First-principles data

Formula & Symmetry & Case & Functional & Remark & Result & lab value \\
\hline
DySCl & P21/c & - & r2SCAN+rVV10 & - & density 5.28 g/cm³; energy above competing phases -1 meV/atom & - \\
Y$_2$GeBr$_2$ & R-3m & - & r2SCAN+D4 & - & shear modulus 16 GPa; Young's modulus 39 GPa & - \\
γ-Ni$_2$SiO$_4$ & - & - & Boltzmann equation in r2SCAN+U & without scattering by spins & ratio of the best direction's lattice thermal conductivity to the worst's at 300 K by the Boltzmann equation in r2SCAN+U 1.00; lattice thermal conductivity in its worst direction at 300 K by the Boltzmann equation in r2SCAN+U 28.49 W/(m K); mean lattice thermal conductivity in r2SCAN+U at 300 K 28.5 W/(m K) & - \\
MgAl$_2$O$_4$ spinel & - & - & PBE0, of the electrons alone, at long wavelengths & - & refractive index 1.692; birefringence 0.000 & refractive index 1.72 (cubic spinel, ceramic) \\
Mg$_2$SnSe$_4$ (magnesium tin selenide) & Pnma & - & r2SCAN & - & bulk modulus 46 GPa & - \\
CsCl-type ScCu & - & - & r2SCAN+rVV10, from the optical spectrum & - & plasma energy of the free electrons 5.60 eV & - \\
V3MoO6 & R32 & (0001) surface & r2SCAN+rVV10 & - & surface energy 1.95 J/m2 & - \\
Bi$_3$TeS$_2$ & P-3m1 & - & r2SCAN+D4 & without spin-orbit coupling & computed band gap 0.00 eV & - \\
Mg$_3$Hg$_2$Se$_5$ (magnesium mercury selenide) & I-4m2 & - & strained cells' stresses (r2SCAN+rVV10) & - & longitudinal modulus, as AMSET was given it 72 GPa & - \\
CuGaSeS & Cc & temperature: 300, bands: hse06, carriers: electrons, doping: 19 & phonons at Γ and the response to a field (r2SCAN) & - & static permittivity, as AMSET was given it 10.8; polar phonon's effective energy 34 meV & - \\
YNi$_3$Si$_2$ (yttrium nickel silicide) & P6/mmm & - & r2SCAN & - & bulk modulus 165 GPa & - \\
Ba$_2$MnO$_3$ (barium manganese oxide) & C2/c & - & r2SCAN+U & - & free path beyond which half of the heat is carried at 300 K by the Boltzmann equation in r2SCAN+U 29.7 nm; share of the heat-carrying phonons' scattering that is by four-phonon collisions at 300 K by the Boltzmann equation in r2SCAN+U 7.2 % & - \\
orthorhombic perovskite BaHfS$_3$ & - & - & r2SCAN+rVV10 & - & lattice thermal conductivity along a at 300 K by the Boltzmann equation in r2SCAN 1.94 W/(m K); lattice thermal conductivity along b at 300 K by the Boltzmann equation in r2SCAN 1.95 W/(m K); lattice thermal conductivity along c at 300 K by the Boltzmann equation in r2SCAN 1.72 W/(m K); free path beyond which half of the heat is carried at 300 K by the Boltzmann equation in r2SCAN 8.1 nm; mean lattice thermal conductivity with one isotope of each element at 300 K by the Boltzmann equation in r2SCAN 1.89 W/(m K); share of the heat-carrying phonons' scattering that is by four-phonon collisions at 300 K by the Boltzmann equation in r2SCAN 8.5 % & - \\
MnP-type PtSi & - & - & r2SCAN & - & computed band gap 0.00 eV & band gap 0 eV (B31, a metal, no gap) \\
CuPt$_2$S$_4$ (copper platinum sulfide) & P2/m & - & BSE on r2SCAN & - & linear dichroism of the S K edge 0.20 Mb; depth of the S K edge's first peak under the conduction band by the Bethe-Salpeter equation -0.2 eV & - \\
PrPd2Ga & Pnma & (201) surface & r2SCAN & - & surface energy 1.22 J/m2 & - \\